Calculated properties

Formula	Symmetry	experiment	Method	Result
copper(I) dicyanamide (CuC$_2$N$_3$)	Cmcm	-	r2SCAN+rVV10	density 2.83 g/cm³; energy above competing phases 346 meV/atom; cohesive energy 5.33 eV/atom
Nb1 Ti5	Cm	-	DFT-PBEsol	density 5.48 g/cm³; energy above competing phases 54 meV/atom; states at Fermi level 1.16 per eV per atom
Cu4 S3 Tl1	P4/mmm	-	DFT-PBEsol	density 6.87 g/cm³; states at Fermi level 0.44 per eV per atom
Hf3 Ir2 Y1	Pmc2$_1$	-	DFT (r2SCAN)	density 13.36 g/cm³; energy above competing phases 22 meV/atom; cohesive energy 7.05 eV/atom; states at Fermi level 0.80 per eV per atom
Co1 Tc3	P6$_3$/mmc	-	DFT (r2SCAN)	density 11.14 g/cm³; energy above competing phases -2 meV/atom; cohesive energy 5.88 eV/atom; states at Fermi level 0.78 per eV per atom
Al2 Ge1 N4 Zn1	I$\bar{4}$2m	-	DFT (r2SCAN)	density 4.74 g/cm³; energy above competing phases 9 meV/atom; cohesive energy 4.94 eV/atom
Au1 In3 Mg6	P4/mmm	-	DFT (r2SCAN)	density 5.23 g/cm³; energy above competing phases 56 meV/atom; cohesive energy 2.29 eV/atom; states at Fermi level 0.39 per eV per atom
Ni1 Sc2 Si1	Fm$\bar{3}$m	-	r2SCAN+rVV10	density 4.45 g/cm³; cohesive energy 5.12 eV/atom; states at Fermi level 0.449 per eV per atom
C3 Hf2 V2	C2/m	-	DFT (r2SCAN)	density 9.73 g/cm³; energy above competing phases 21 meV/atom; cohesive energy 7.28 eV/atom; states at Fermi level 0.37 per eV per atom
Al1 Hf3	P6$_3$/mmc	-	DFT (r2SCAN)	density 11.57 g/cm³; energy above competing phases 18 meV/atom; cohesive energy 5.97 eV/atom; states at Fermi level 0.53 per eV per atom
Cd1 Dy3 Hg4	R$\bar{3}$m	-	r2SCAN+rVV10	density 12.34 g/cm³; energy above competing phases 17 meV/atom; states at Fermi level 0.43 per eV per atom
ReSi	P213	density = 13.04 g/cm³ (X-ray)	DFT (r2SCAN)	density 13.13 g/cm³; energy above competing phases 52 meV/atom; cohesive energy 6.40 eV/atom; states at Fermi level 0.62 per eV per atom
stephanite (Ag$_5$SbS$_4$)	-	density = 6.275 g/cm³ (stephanite, natural mineral, specific gravity)	r2SCAN+rVV10	density 6.38 g/cm³; energy above competing phases 6 meV/atom; cohesive energy 3.27 eV/atom
sodium metaborate (NaBO$_2$)	R$\bar{3}$c	density = 2.46 g/cm³ (298 K)	DFT (r2SCAN)	density 2.56 g/cm³; energy above competing phases -30 meV/atom; cohesive energy 5.66 eV/atom
Li1 Pd2 Sn1	Fm$\bar{3}$m	-	DFT (r2SCAN)	density 9.02 g/cm³; energy above competing phases -51 meV/atom; cohesive energy 3.90 eV/atom; states at Fermi level 0.37 per eV per atom
Cu4 Gd1 In1	F$\bar{4}$3m	-	DFT (r2SCAN)	density 9.34 g/cm³; energy above competing phases -18 meV/atom; cohesive energy 3.94 eV/atom; states at Fermi level 0.02 per eV per atom